Simulation summary

1. NaPb2IO6 [Fm-3m]: r2SCAN shifted to the HSE06 gap with spin–orbit coupling zero-frequency electronic refractive index 2.21, optical dielectric constant 4.89, index of refraction at 589 nm 2.29, ν_d 20, optical absorption edge at 1 μm⁻¹ (direct transitions only) 3.99 eV, computed onset–gap separation (E_onset − E_gap) 0.12 eV
2. SnTaO3 [C2]: r²SCAN interband ε_2 at 0.5 eV 11, interband ε_2 at 0.75 eV 7.2, interband ε_2 at 1 eV 5.4, interband ε_2 at 1.25 eV 4.6, interband ε_2 at 1.5 eV 4.4, interband ε_2 at 2 eV 5.4